First-principles data

Stillinger-Weber (force field) gives ZnCd7S2Se4Te2 (Imm2) a bulk elastic modulus of 55 GPa.
PET-OMat-S (machine-learned potential) predicts that Sc5RhAu4 (P4/mmm) has a bulk elastic modulus of 109 GPa.
PET-OMat-S (machine-learned potential) gives ZrCuAl (P-62m) a bulk elastic modulus of 116 GPa.
PBEsol predicts that TiCuSn4 (P4/mcc) has a bulk elastic modulus of 84 GPa.
PBEsol predicts that BeZnTe2 (Pna21) has a bulk elastic modulus of 55 GPa.
MACE-MPA-0 (machine-learned potential) gives Rb2ThPbS4 (P2/m) a bulk elastic modulus of 33 GPa.
PET-OMAD-S (machine-learned potential) gives La4Pt4MgIn (P4/m) a bulk elastic modulus of 78 GPa.
SevenNet-0 (machine-learned potential) predicts that Cu3In2 (P-3m1) has a bulk elastic modulus of 84 GPa.
PBEsol predicts that HgSbP (P3m1) has a bulk elastic modulus of 50 GPa.
HSE06 gives BaSrZrMnO6 (F-43m) (remark: not the ground state) a bulk elastic modulus of 179 GPa.
MACE-MPA-0 (machine-learned potential) predicts that Sc5InGaN7 (R3m) has a bulk elastic modulus of 190 GPa.
PBEsol predicts that Y4Co4InGa (C2) has a bulk elastic modulus of 99 GPa.
PET-OMat-S (machine-learned potential) predicts that Ba4Au3 (C2/m) has a bulk elastic modulus of 19 GPa.
rigid-ion Morse (force field) predicts that Ba2MnO3 (C2/c) (remark: not the ground state) has a bulk elastic modulus of 60 GPa.
PET-OMat-S (machine-learned potential) gives Cs2As2P (Fmmm) a bulk elastic modulus of 13 GPa.
MACE-MPA-0 (machine-learned potential) gives Ca3Zn2Ga (P-3m1) a bulk elastic modulus of 31 GPa.
SevenNet-0 (machine-learned potential) predicts that TaNb3Fe12 (Im-3m) has a bulk elastic modulus of 146 GPa.
PBEsol gives Y3Sb2Te (P-3m1) a bulk elastic modulus of 65 GPa.
SevenNet-0 (machine-learned potential) predicts that BaIrPtO6 (P312) has a bulk elastic modulus of 86 GPa.
PBEsol gives LaHf2Ir2 (I4/mmm) a bulk elastic modulus of 142 GPa.
SevenNet-0 (machine-learned potential) gives silver metasilicate (Pmmn) a bulk elastic modulus of 92 GPa.
SevenNet-0 (machine-learned potential) gives CaCu2Al (R3m) a bulk elastic modulus of 56 GPa.
r²SCAN predicts that CuAgSn8 (C222) has a bulk elastic modulus of 56 GPa.
PBEsol gives Rb2Cd2SSe2 (C2/m) a bulk elastic modulus of 23 GPa.
PET-MAD-S 1.6 (machine-learned potential) predicts that Ba2N2At (C2/c) has a bulk elastic modulus of 32 GPa.
MACE-MPA-0 (machine-learned potential) predicts that ZnCd3Se8 (R-3) has a bulk elastic modulus of 51 GPa.
HSE06 gives MoCo2Ni (Fmmm) a bulk elastic modulus of 285 GPa.
SevenNet-l3i5 (machine-learned potential) predicts that Zr2PtNi (Pmn21) has a bulk elastic modulus of 151 GPa.
PBEsol gives Mn4VPtC2 (Immm) a bulk elastic modulus of 318 GPa.
PBEsol gives Nb3Ni5Sb5 (C2) a bulk elastic modulus of 127 GPa.
PET-OMAD-S (machine-learned potential) predicts that AlBPSb (P3m1) has a bulk elastic modulus of 87 GPa.
PBEsol predicts that Ti3CuAl2 (P2/m) has a bulk elastic modulus of 126 GPa.